First-principles data

We ran LAK on r2SCAN geometries on an O vacancy (charge +1; the missing O was bonded to 3 In and 1 Zn; nearest metals In at 1.6 Å, In at 2.0 Å, In at 2.8 Å, Zn at 2.8 Å and Zn at 3.3 Å) in a-InGaZnO4 (low density, 5.24 g/cc) (remark: not checked against measurements; a learned potential made the glass; this form is never the stable one in HSE06) and found that its overall ESR hyperfine broadening from In, Ga and H nuclei (standard deviation σ) is 230.4 mT, its RMS field spread σB of the whole In, Ga and H EPR hyperfine pattern about its center of gravity (largest single-nucleus contribution excluded) is 141.4 mT and its spin PR (fraction of the ~170-atom supercell) is 0.053.